First-principles data

amorphous indium zinc oxide with an atomic In:Zn ratio of 1:3, O atom (neighbours In at 2.11 Å (which has 5 O), In at 2.12 Å (6 O), In at 2.13 Å (3 O); 2.67 Å from the defect) at an O vacancy holding one H (charge -1; as H on metal; the missing O was bonded to 2 In and 2 Zn; nearest metals Zn at 2.1 Å, In at 2.2 Å, In at 2.3 Å, Zn at 2.8 Å and Zn at 3.0 Å) by r2SCAN (remark: such values missed their lab check; a learned potential made the glass; it may ionize in a larger cell; metals trap two of the electrons, and in HSE06 such forms are almost never as stable as charge +1) => ¹⁷O quadrupole coupling C_Q (eQV_zz/h) 4.68 MHz, electric field gradient asymmetry parameter 0.59